1. Sb2InGaS6 (space group R3): GGA-PBEsol (remark: doubtful: the cell and its end members may not have kept one structure) ΔH_mix relative to SbInS3 (R3c) and SbGaS3 (R3c) 4.227 meV/atom